{"compound": "Ru₂B₃", "space_group": "P6₃/mmc", "system": "after r2SCAN structural relaxation", "method": "LAK", "product ρλ of resistivity and mean free path (constant mean free path, along a) [×10⁻¹⁶ Ω m²]": 13.2, "product ρλ of resistivity and mean free path (constant mean free path, along c) [×10⁻¹⁶ Ω m²]": 19.3, "product ρλ of resistivity and mean free path (constant mean free path, from the conductivity's mean over directions) [×10⁻¹⁶ Ω m²]": 14.8}
{"compound": "Sc₃Ni₄Ge₄", "space_group": "Immm", "system": "r2SCAN-relaxed structure, a < b < c", "method": "r²SCAN + spin-orbit coupling", "product ρλ of resistivity and mean free path (constant mean free path, along a) [×10⁻¹⁶ Ω m²]": 17.5, "product ρλ of resistivity and mean free path (constant mean free path, along b) [×10⁻¹⁶ Ω m²]": 33.5, "product ρλ of resistivity and mean free path (constant mean free path, along c) [×10⁻¹⁶ Ω m²]": 23.7, "product ρλ of resistivity and mean free path (constant mean free path, from the conductivity's mean over directions) [×10⁻¹⁶ Ω m²]": 23.2}
{"compound": "Pd₇Ga₃", "space_group": "C2/m", "system": "r2SCAN-optimized geometry with lattice parameters b < c < a", "method": "GGA-PBEsol", "product ρλ of resistivity and mean free path (constant mean free path, from the conductivity's mean over directions) [×10⁻¹⁶ Ω m²]": 19.7}
{"compound": "LiSr2Ge3", "space_group": "Fddd", "system": "r2SCAN structure, axes a < b < c", "method": "HSE", "remark": "its Fermi surface is small, so slight doping could change this greatly", "product ρλ of resistivity and mean free path (constant mean free path, along a) [×10⁻¹⁶ Ω m²]": 196, "product ρλ of resistivity and mean free path (constant mean free path, along b) [×10⁻¹⁶ Ω m²]": 109, "product ρλ of resistivity and mean free path (constant mean free path, along c) [×10⁻¹⁶ Ω m²]": 229, "product ρλ of resistivity and mean free path (constant mean free path, from the conductivity's mean over directions) [×10⁻¹⁶ Ω m²]": 161}